DFT results

r2SCAN ΔSCF on r2SCAN+rVV10 geometries predicts that a surface O atom (bonded to H and 2 Zn; accepting an H bond from O; 0.2 Å above the adsorbate-free surface's top heavy atom) beside the adsorbed product of the step O-InMe2* + H2O → O-InMe(OH)* + CH4 (earlier: InMe3 binds at O-H and loses Me as CH4) on hydroxylated (0001) slab of wurtzite ZnO (bridging OH: 5.6 nm⁻²) (coverage 0.92 per nm²) (remark: its lab check passed, but had no case like this; the slab has an unscreened polarization field; the product may have lower forms) has a screening component of the substrate-referenced oxygen 1s binding-energy shift of 1.02 eV.